Computed values

| compound | symmetry | theory | result |
|---|---|---|---|
| C$_{10}$H$_8$F$_3$LiN$_4$O | P$\bar{1}$ | r2SCAN+rVV10 | average Bader volume per Li atom 3.2 Å³; average Bader volume per C atom 8.1 Å³; average Bader volume per O atom 13.0 Å³; average Bader volume per N atom 18.8 Å³; average Bader volume per H atom 6.8 Å³; average Bader volume per F atom 14.7 Å³ |
| MgTi$_4$AlN$_2$ | P$\bar{6}$m2 | r2SCAN | average Bader volume per Mg atom 8.0 Å³; average Bader volume per Ti atom 14.3 Å³; average Bader volume per Al atom 21.1 Å³; average Bader volume per N atom 11.5 Å³ |
| CaCd$_3$Br$_8$ | R$\bar{3}$m | r2SCAN+rVV10 | average Bader volume per Ca atom 13.4 Å³; average Bader volume per Cd atom 17.0 Å³; average Bader volume per Br atom 36.1 Å³ |
| Sr$_2$InBiP | P2$_1$/m | r2SCAN+rVV10 | average Bader volume per Sr atom 21.8 Å³; average Bader volume per In atom 31.7 Å³; average Bader volume per Bi atom 53.7 Å³; average Bader volume per P atom 37.9 Å³ |
| TaMnFe | Imma | r2SCAN | average Bader volume per Ta atom 15.4 Å³; average Bader volume per Mn atom 12.4 Å³; average Bader volume per Fe atom 12.9 Å³ |
| BaZn2Sn2 | I4/mmm | r2SCAN | average Bader volume per Ba atom 28.1 Å³; average Bader volume per Zn atom 19.8 Å³; average Bader volume per Sn atom 31.1 Å³ |
| YZr2Cu6 | P6/mmm | r2SCAN | average Bader volume per Y atom 14.5 Å³; average Bader volume per Zr atom 14.8 Å³; average Bader volume per Cu atom 16.6 Å³ |
| C$_{17}$H$_{10}$ClN$_3$O$_2$ | P$\bar{1}$ | r2SCAN+rVV10 | average Bader volume per C atom 9.7 Å³; average Bader volume per H atom 5.8 Å³; average Bader volume per O atom 15.8 Å³; average Bader volume per N atom 13.0 Å³; average Bader volume per Cl atom 29.4 Å³ |